At the HSE06 level, BeSi2CN2 (space group Cm, #8) shows a formation energy of -0.92 eV per atom.
According to r2SCAN, CoPt2 (0 0 1) (space group I4/mmm, #139) has a surface energy of 1.62 J/m².
According to r2SCAN, the (010) surface of YMg7 (space group Cmcm) has a work function of 3.42 eV.
At the vdW-DF-cx level, BiSbSe2S2 (space group Cmc2_1, #36) shows a formation energy of -0.28 eV per atom.
At the r2SCAN level, SrZn5 (11-21) (space group P6/mmm, #191) shows a work function of 3.45 eV.
At the r2SCAN with the RPA's correction level, WMo2C3 (space group P-62m, #189) shows a mean energy of a set of vacancies with the RPA's correction of 4.24 eV.
According to r2SCAN, Mg3WN4 (space group I-43m, #217) has a calculated band gap of 1.76 eV.
According to r2SCAN, La23Se32 (space group P1, #1) has a formation energy of -2.32 eV per atom.